Simulation summary

Crystal & Space group & Method & La 5d electron count per atom (filled states) & Mean energy of the filled lanthanum 5d states measured from the valence band edge [eV] & La 4f electron count per atom (filled states) & Mean energy of the filled lanthanum 4f states measured from the valence band edge [eV] & V 3d electron count per atom (filled states) & Mean energy of the filled vanadium 3d states measured from the valence band edge [eV] \\
\hline
La4V5Si4O22 & P-1 & r²SCAN+U & 1.1 & -5.18 & 0.2 & -4.14 & 3.1 & -2.99 \\